- SrIr4In8 (I4/mmm): r2SCAN meta-GGA imaginary part of the interband dielectric function at 0.5 eV 95, imaginary part of the interband dielectric function at 0.75 eV 57, imaginary part of the interband dielectric function at 1 eV 33, imaginary part of the interband dielectric function at 1.25 eV 18, imaginary part of the interband dielectric function at 1.5 eV 12, imaginary part of the interband dielectric function at 2 eV 7.7
- Rb3NaPbO4 (P21/c): r2SCAN meta-GGA stiffness coefficient c46 -2.4 GPa
- Cs2BaPu2O7 (I4/mmm): r2SCAN meta-GGA effective mass of electrons 25.00 m₀
- YPuNBr3 (C2/m): r2SCAN+rVV10 effective mass of electrons 2.50 m₀
- BaSr5O6 (C2/m): r2SCAN meta-GGA EFG tensor eigenvalue Vzz for Ba 1.41 ×10²¹ V/m², ηQ(Ba) 0.46, magnitude of the Ba quadrupole coupling constant 8.03 MHz, position of the highest-frequency peak in the barium NQR spectrum 4.16 MHz
- Ir4InBi12 (Im-3): r2SCAN+rVV10 (remark: metallic, and in good metals electrons carry most of the heat) Pugh's ductility index (B/G) 2.04, P-wave velocity VP 3.47 km s⁻¹, vt 1.89 km s⁻¹, Debye sound velocity vD 2.10 km s⁻¹, Debye temp. 209 K, κ_min 0.45 W/m·K
- PaVO4F (C2/m): r2SCAN meta-GGA Néel temperature TN 24 K, T_ord (mean field) 32 K, θCW 0.97 K, bandwidth of spin-wave excitations 23 meV, maximum spin-wave velocity 6.9 km s⁻¹, lowest magnon velocity 3.3 km s⁻¹
- Li4NiCuGa2 (P-4m2): r2SCAN meta-GGA imaginary part of the interband dielectric function at 0.5 eV 64, imaginary part of the interband dielectric function at 0.75 eV 39, imaginary part of the interband dielectric function at 1 eV 17, imaginary part of the interband dielectric function at 1.25 eV 9.2, imaginary part of the interband dielectric function at 1.5 eV 7.7, imaginary part of the interband dielectric function at 2 eV 8.9